Calculated properties

crystal  symmetry  functional  volume per atom [Å³/atom]
Pd4As3Se5  #146  r2SCAN+rVV10  19.3